Simulation summary

Compound, Space group, System, Theory, Remark, Result, lab value
cubic CdF₂, -, -, WC, -, theoretical largest energy gap near the Fermi level 2.959 eV; theoretical energy separation between the highest filled and lowest empty states 2.959 eV, band gap = 8.0 eV (approximate)
Se1 Sn3 Te2, C2/m, -, TPSS, doubtful: it includes the strain energy of another functional's geometry, formation energy from the elements -0.37 eV atom⁻¹, -
La2Sb, I4/mmm, "(100) surface, 9.3 Å film", DFT (PBE), -, electronic density of states near the Fermi level (within about 0.2 eV) 1.416 states/eV per atom, -
epsilon-GaTe, -, "ultrathin sheet, 2 layers", r2SCAN+D4, doubtful, conduction band minimum below the vacuum level 3.90 eV, -
(101̄0)-oriented wurtzite InSb surface, P6₃mc, 12.0 Å film, PW91, -, conduction band minimum below the vacuum level 3.78 eV, "InSb (cubic, F-43m): electron affinity = 4.59 eV"
Cd1 Ga4 Mg1 O8, F4̄3m, -, SevenNet-l3i5 (machine-learned potential), -, bulk modulus B_0 160 GPa, -
(112̄0)-oriented Ag1 Al1 S2 surface, P3m1, 15.7 Å film, r2SCAN meta-GGA, -, conduction band minimum below the vacuum level 4.01 eV, -
Hf2SnGeO8, Immm, -, DFT (PBEsol), -, average distance from Sn to its 6 nearest neighbors 2.074 Å, -
(112̄0)-oriented C4 Si3 Sn1 surface, P3m1, 4.8 Å film, DFT (PBE), -, electron work function 4.94 eV, -
(112̄0)-oriented Al1 Ga1 O3 surface, R3m, 9.2 Å film, MACE-MPA-0 (machine-learned potential), -, surface formation energy 1.25 J/m², -
Bi1 Sb1 Sc2 Se2 Te4, -, ultrathin sheet, DFT (PBE), doubtful, conduction band minimum below the vacuum level 4.62 eV, -
Hf1 S3, P2₁/m, "ultrathin sheet, 2 layers", PBE+D3(BJ), -, effective mass of electrons 0.42 m₀, -
Bi1 O3 Ru1, R3c, "Ge-for-Bi substitution (Ge_Bi), 1 in 6", DFT (PBE), -, electronic density of states near the Fermi level (within about 0.4 eV) 0.652 states/eV per atom, -
C1 Ge3 Si4, P4̄3m, "neutral Ge vacancy (V_Ge), 32-atom cell, from the pure elements", MACE-MPA-0 (machine-learned potential), -, defect formation enthalpy ΔH_f 1.29 eV, -
MgZnSe2, P3m1, "As substituting for Se (next to 1 Mg and 3 Zn), 1 in 18", DFT (PBE), doubtful, net magnetic moment of the simulation cell (spin only) 0.310 Bohr magnetons; maximum local spin moment 0.059 Bohr magnetons, -
(0001)-oriented hexagonal close-packed Rh surface, -, 4.3 Å film, DFT-LDA, -, electronic density of states near the Fermi level (within about 0.2 eV) 1.829 states/eV per atom, -